Calculated properties

formula; symmetry; method; absolute value of the nuclear quadrupole coupling constant of nitrogen [MHz]; maximum nitrogen nuclear quadrupole resonance (NQR) frequency [MHz]
Ba6In5N; R-3c; r2SCAN meta-GGA; 0.419; 0.315